Calculated properties

According to PBEsol on r2SCAN+rVV10 geometries, a (001) MgO/BeO superlattice in the rock-salt structure (2 and 1 cation planes in turn, stress-free, space group Cc, pseudocubic axes a ≤ b) (remark: this method missed its lab check; the rock-salt cell is probably only metastable; functionals give different forms of the rock-salt cell; functionals give different space groups) has an optical dielectric constant along the a axis of 3.12, a high-frequency dielectric constant along b of 3.14 and an optical permittivity ε∞ along c of 3.23.

According to DFT (LDA), a TiO2/GeO2 superlattice (rutile phase, (110) stacking) (2 and 1 cation planes in turn, stress-free, space group Cmmm, the ideal rutile cell's axes a ≤ b) (remark: the same calculation in PBEsol on the r2SCAN+rVV10 structure missed its lab check) has an optical dielectric constant along the a axis of 6.20, a high-frequency dielectric constant along b of 6.20 and an optical permittivity ε∞ along c of 7.47.

At the DFT-PBEsol level, Bi-doped, O-deficient anatase TiO2 (2 Bi_Ti + 1 V_O in 12 f.u.) (lowest arrangement found, stress-free, space group P1, the ideal anatase cell's axes a ≤ b) (remark: the same calculation in PBEsol on the r2SCAN+rVV10 structure missed its lab check; the anatase cell is partly reconstructed) shows an optical dielectric constant along the a axis of 6.10, a high-frequency dielectric constant along b of 6.21 and an optical permittivity ε∞ along c of 5.83.

According to DFT-PBEsol, the layered Ruddlesden-Popper perovskite Sr5Ti4O13 ((001) film at +0.5% biaxial strain, space group Cc, the ideal Ruddlesden-Popper cell's axes a ≤ b) (remark: the same calculation in PBEsol on the r2SCAN+rVV10 structure missed its lab check) has an optical dielectric constant along the a axis of 5.78, a high-frequency dielectric constant along b of 5.78 and an optical permittivity ε∞ along c of 5.66.

At the DFT (LDA) level, a TiO2/SiO2 superlattice (rutile phase, (100) stacking) (2 and 2 cation planes in turn, stress-free, space group Pmn21, the ideal rutile cell's axes) (remark: the same calculation in PBEsol on the r2SCAN+rVV10 structure missed its lab check) shows an optical dielectric constant along the a axis of 5.04, a high-frequency dielectric constant along b of 5.14 and an optical permittivity ε∞ along c of 6.55.

At the DFT (LDA) level, perovskite BaTiO3 with 1 Ba replaced by Ca in a supercell of 8 formula units (stress-free, space group Cm, pseudocubic axes a ≤ b ≤ c) (remark: the same calculation in PBEsol on the r2SCAN+rVV10 structure missed its lab check; functionals give different space groups) shows an optical dielectric constant along the a axis of 6.41, a high-frequency dielectric constant along b of 6.41 and an optical permittivity ε∞ along c of 5.97.

According to DFT (LDA), Zr-doped anatase TiO2 (1 Zr replacing Ti per 16 f.u.) (stress-free, space group P-4m2, the ideal anatase cell's axes a ≤ b) (remark: the same calculation in PBEsol on the r2SCAN+rVV10 structure missed its lab check) has an optical dielectric constant along the a axis of 6.73, a high-frequency dielectric constant along b of 6.73 and an optical permittivity ε∞ along c of 6.12.

At the DFT (LDA) level, the layered Ruddlesden-Popper perovskite Sr2SnO4 (stress-free, space group P42/ncm, the ideal Ruddlesden-Popper cell's axes a ≤ b) (remark: the same calculation in PBEsol on the r2SCAN+rVV10 structure missed its lab check) shows an optical dielectric constant along the a axis of 3.96, a high-frequency dielectric constant along b of 3.96 and an optical permittivity ε∞ along c of 3.96.

At the PBEsol on r2SCAN+rVV10 geometries level, layered perovskite Sr4Ti3O10 (Ruddlesden-Popper) with 2 La in place of Sr and 2 Al in place of Ti for every 2 formula units (lowest arrangement found, stress-free, space group C2, the ideal Ruddlesden-Popper cell's axes a ≤ b) (remark: this method missed its lab check) shows an optical dielectric constant along the a axis of 5.21, a high-frequency dielectric constant along b of 5.21 and an optical permittivity ε∞ along c of 4.99.

At the DFT-PBEsol level, perovskite SrTiO3 with 6 Sr replaced by Ba in a supercell of 8 formula units (one quasi-random cell, stress-free, space group Cm, pseudocubic axes a ≤ b ≤ c) (remark: the same calculation in PBEsol on the r2SCAN+rVV10 structure missed its lab check) shows an optical dielectric constant along the a axis of 6.11, a high-frequency dielectric constant along b of 6.05 and an optical permittivity ε∞ along c of 6.05.

According to DFT (LDA), rocksalt MgO with 4 Mg replaced by Be in a supercell of 16 formula units (one quasi-random cell, stress-free, space group P1, pseudocubic axes a ≤ b ≤ c) (remark: the same calculation in PBEsol on the r2SCAN+rVV10 structure missed its lab check) has an optical dielectric constant along the a axis of 3.14, a high-frequency dielectric constant along b of 3.15 and an optical permittivity ε∞ along c of 3.14.

At the DFT (LDA) level, rutile-structured TiO2 with Ti-site Zr substitution (6 in 8 f.u.) (one quasi-random cell, stress-free, space group Cm, the ideal rutile cell's axes a ≤ b) (remark: the same calculation in PBEsol on the r2SCAN+rVV10 structure missed its lab check) shows an optical dielectric constant along the a axis of 5.38, a high-frequency dielectric constant along b of 5.38 and an optical permittivity ε∞ along c of 6.14.